r2SCAN meta-GGA run on tetragonal Ge4La2Ni3Pd (space group P-4m2) finished: nearest-neighbour bond length d(Ni–Ge) = 2.42 angstrom, nearest-neighbour bond length d(Pd–Ge) = 2.50 angstrom, nearest-neighbour bond length d(La–Ge) = 3.20 angstrom
r2SCAN meta-GGA run on trigonal ordered YPt2In0.5Al0.5 (space group P-3m1) finished: electric field gradient (EFG) Vzz at yttrium nuclei = -4.02 ×10²¹ V/m², (Vxx − Vyy)/Vzz at the Y site = 0.00, electric field gradient (EFG) Vzz at indium nuclei = 13.6 ×10²¹ V/m², (Vxx − Vyy)/Vzz at the In site = 0.00, In NQCC (absolute value) = 254 MHz, highest ν_NQR(In) = 42.3 MHz
r2SCAN meta-GGA run on Mg6Zn2Sn (space group Immm) finished: Zn 3d PDOS at EF (states/eV/Zn atom) = 0.005, Sn 5s PDOS at EF (states/eV/Sn atom) = 0.057, Sn 5p PDOS at EF (states/eV/Sn atom) = 0.37
r2SCAN meta-GGA run on monoclinic Hf2Ni2Zr3 (space group C2/m) finished: perceptual lightness L* = 80, colour parameter a* = -1, CIELAB b* = 1, C* = 2
r²SCAN+rVV10 run on orthorhombic AsBaCsS4 (space group Pnma) finished: electron effective mass along [010] = 0.45 m_e, electron effective mass along c = 0.72 m_e, electron effective mass me* along the a direction = 1.1 m_e
r2SCAN meta-GGA run on orthorhombic Ca4N2Sn3Sr3 (space group Cmmm) finished: mean atomic volume = 26.1 Å³/atom
r2SCAN meta-GGA run on Ta3Mo7 (space group C2/m) finished: Bader volume averaged over Ta sites = 15.1 Å^3, Bader volume averaged over Mo sites = 16.7 Å^3
r2SCAN meta-GGA run on La2EuS4 (space group I-42d) finished: DOS effective mass md* of the conduction band = 0.37 m_e, 300 K effective density of conduction-band states NC = 5.6e+18 cm⁻³, energy difference from the first conduction band to the next with the same spin = 0.10 eV, separation between the spin-up and spin-down conduction band minima = 0.11 eV, density of states effective mass of holes = 20 m_e, effective valence band density of states (300 K) = 2.2e+21 cm⁻³
r²SCAN+rVV10 run on Rb4UNp3S8 (space group R-3m) finished: mean atomic volume = 28.5 Å³/atom
r2SCAN meta-GGA run on cubic F3Zn (space group Pm-3m) finished: number of electrons in occupied 3d states per Zn atom = 9.6, normalized first moment of the occupied Zn 3d projected density of states about EF = -4.64 eV, number of electrons in occupied 2p states per F atom = 5.6, normalized first moment of the occupied F 2p projected density of states about EF = -1.72 eV
r²SCAN+rVV10 run on triclinic C14H11EuN2O11 (space group P-1), 151Eu nuclear gamma resonance (NGR) spectrum finished: Eu Mössbauer isomer shift with respect to EuF3 = 1.0 mm/s
r2SCAN meta-GGA run on Mg4Au3Bi (space group R-3m) finished: reflectivity (450 nm) = 70 %, reflectivity (550 nm) = 73 %, reflectivity (633 nm) = 76 %, reflectivity (650 nm) = 77 %
r²SCAN+rVV10 run on La4SnAs2Se (space group P2/m) finished: average imaginary part of the interband relative permittivity (800–2500 nm) = 15
r2SCAN meta-GGA run on Pd2PtAg2Au2 (space group C2/m) finished: number of electrons in occupied 4d states per Pd atom = 9.4, normalized first moment of the occupied Pd 4d projected density of states about EF = -2.21 eV, number of electrons in occupied 5d states per Pt atom = 9.2, normalized first moment of the occupied Pt 5d projected density of states about EF = -2.35 eV, number of electrons in occupied 4d states per Ag atom = 9.8, normalized first moment of the occupied Ag 4d projected density of states about EF = -4.35 eV
r2SCAN meta-GGA run on Ca2PtZn3 (space group P63/mmc) finished: heat of formation = -0.59 eV atom⁻¹
r2SCAN meta-GGA run on tetragonal Cu4FeNi15 (space group P4/mmm) finished: magnetic polarization J = 0.66 T, Fermi-level spin polarization = -61 %